At the hybrid DFT (HSE06) level, a neutral As-on-In antisite (site 3 of 4) in In4AlP2As3 in Imm2 (30-atom cell, from the pure elements) (remark: doubtful: it includes the strain energy of another functional's geometry) shows an E_f of 2.24 eV.
At the DFT (r2SCAN) level, neutral V_H (site 1 of 3) in NpH3 in P-3m1 (H-rich environment, 48 atoms per supercell) (remark: doubtful: it includes the strain energy of another functional's geometry) shows an E_f of 0.47 eV.
According to DFT-PBEsol, neutral Se_As in Tl3AsSe3 in R3m (28-atom host supercell, chemical potentials taken from the elemental phases) has an E_f of 0.97 eV.
According to BLYP+D3, a neutral Cd-on-Sn antisite (site 2 of 2) in MgCd3Sn2O6 in Pm (24-atom cell, from the pure elements) (remark: doubtful: it includes the strain energy of another functional's geometry) has an E_f of 1.19 eV.
At the BEEF-vdW level, neutral V_O (next to 2 Pd) in Ra2PdO3 in Immm (30-atom host supercell, chemical potentials taken from the elemental phases) (remark: doubtful: it includes the strain energy of another functional's geometry) shows an E_f of 2.66 eV.
According to DFT (r2SCAN), neutral V_Y (site 1 of 2) in LaY4Se5 in R-3m (30-atom host supercell, chemical potentials taken from the elemental phases) has an E_f of 0.53 eV.
According to r²SCAN+D3(BJ)-ATM, neutral Ga_Al (site 4 of 5) in GaAl5P2As4 in P3m1 (48-atom host supercell, chemical potentials taken from the elemental phases) has an E_f of 0.42 eV.
At the r²SCAN+rVV10 level, a neutral Mn vacancy in YMnGe in Pnma (24-atom cell, from the pure elements) (remark: doubtful: it includes the strain energy of another functional's geometry) shows an E_f of 1.06 eV.
At the DFT (r2SCAN) level, neutral Ar_i in ThIrSi3 in I4mm (-2% biaxial epitaxial strain on (001) (ordered-phase indexing), 25-atom simulation cell, elemental phases as reference) (remark: doubtful: it includes the strain energy of another functional's geometry) shows an E_f of 10.59 eV.
According to SevenNet-l3i5 (machine-learned potential), neutral Y_Zn in Y3Zn2Si4 in C2/m (27-atom host supercell, chemical potentials taken from the elemental phases) has an E_f of 1.92 eV.
According to mBEEF, neutral V_Sb (site 2 of 2) in CsNaMg2Sb2 in P4mm (24-atom host supercell, chemical potentials taken from the elemental phases) (remark: doubtful: it includes the strain energy of another functional's geometry) has an E_f of 3.10 eV.
According to hybrid DFT (HSE06), neutral V_O (site 2 of 2) in La2RuIrP2O2 in P-4m2 (32-atom host supercell, chemical potentials taken from the elemental phases) (remark: doubtful: it includes the strain energy of another functional's geometry) has an E_f of 5.58 eV.
According to r²SCAN+SOC, a neutral Hf vacancy in a sheet of Hf2TiSe2Te4 (27-atom cell, from the pure elements) (remark: doubtful: it includes the strain energy of another functional's geometry) has an E_f of 5.43 eV.
At the PET-OMat-S (machine-learned potential) level, a neutral Ta vacancy in Ta2MoCo9 in P-3m1 (36-atom cell, from the pure elements) shows an E_f of 3.93 eV.
According to DFT-PBEsol, neutral V_Se (site 2 of 2) in Sc6PtP2Se3 in P-1 (36-atom host supercell, chemical potentials taken from the elemental phases) has an E_f of 4.10 eV.
At the MACE-MPA-0 (machine-learned potential) level, a neutral Hf-on-Ir antisite (site 2 of 4) in Sc2HfIr9 in P4/mmm (24-atom cell, from the pure elements) shows an E_f of -0.59 eV.
According to DFT (LDA), neutral V_Zn (site 3 of 3) in Mg3CdZn3O7 in R3m (42-atom host supercell, chemical potentials taken from the elemental phases) (remark: doubtful: it includes the strain energy of another functional's geometry) has an E_f of 5.76 eV.
According to DFT-PBEsol, neutral V_S (site 4 of 5) in a sheet of NbW2S5Te (27-atom host supercell, chemical potentials taken from the elemental phases) has an E_f of 3.08 eV.
At the hybrid DFT (HSE06) level, a neutral Zn vacancy in Zn2Cr3GaSe8 in R-3m (28-atom cell, from the pure elements) (remark: not the ground state; doubtful: it includes the strain energy of another functional's geometry) shows an E_f of 3.08 eV.
According to DFT (LDA), neutral V_S (site 4 of 7) in Pt3SnSeS7 in Cm (24-atom host supercell, chemical potentials taken from the elemental phases) (remark: doubtful: it includes the strain energy of another functional's geometry) has an E_f of 2.65 eV.
At the GAM level, neutral V_Ge (site 6 of 9) in ordered Ge0.5625Si0.4375 in R3m (Ge-rich environment, 48 atoms per supercell) (remark: doubtful: it includes the strain energy of another functional's geometry) shows an E_f of 1.81 eV.
According to DFT-PBEsol, a neutral In vacancy (4-fold site) in SnGeIn4Se8 in R3m (28-atom cell, from the pure elements) has an E_f of 0.39 eV.
According to DFT (r2SCAN), a neutral Mn vacancy in Nb2CrMn in Fm-3m (32-atom cell, from the pure elements) (remark: doubtful) has an E_f of 2.17 eV.
According to hybrid DFT (HSE06), neutral Ag_Au (next to 6 Ba and 1 Pd) in Ba6PdAu2Ag in R3 (30-atom host supercell, chemical potentials taken from the elemental phases) (remark: doubtful: it includes the strain energy of another functional's geometry) has an E_f of 1.09 eV.